rearranged form of amorphous Si3N4 with NH2 and NH, after adsorbing 3.4 HF per nm², removal of one surface atom as NH3(g), 1.16 nm² cell | rev-vdW-DF2//r2SCAN+rVV10 (remark: not checked against measurements; a rebuilt layer, which a real surface needn't reach; an upper bound; one patch of a glass that a learned potential made) | energy required for removal at the least strongly held site found, any ligands being taken from the surface: 1.36 eV